Calculated properties

trigonal Ca$_2$LaS$_3$ in No. 164 by PET-OMat-S (machine-learned potential) (remark: without LO-TO splitting) => top optical phonon 290 cm-1
cubic Hf$_3$GeO$_8$ in No. 215 by DFT (PBEsol) (remark: without LO-TO splitting) => top optical phonon 734 cm-1
monoclinic BeCu$_2$BrCl$_3$ in No. 8, -0.8% biaxial strain parallel to (010) by DFT (r2SCAN) (remark: without LO-TO splitting) => top optical phonon 536 cm-1
In5C3N in P63mc by DFT (PBEsol) (remark: without LO-TO splitting) => top optical phonon 566 cm-1
Hg2Mg3S2Te3 in R3m by PET-OMat-S (machine-learned potential) (remark: without LO-TO splitting) => top optical phonon 350 cm-1
trigonal SnGeTiO$_6$ in No. 149 by DFT (r2SCAN) (remark: without LO-TO splitting) => top optical phonon 739 cm-1
monoclinic Cu$_2$Au$_2$Ag in No. 15, +1.5% biaxial strain parallel to (001) by DFT (r2SCAN) (remark: without LO-TO splitting) => top optical phonon 205 cm-1
wurtzite MgSe, under biaxial strain of +2% in the (0001) plane, other dimensions fixed by DFT (r2SCAN) (remark: without LO-TO splitting) => top optical phonon 280 cm-1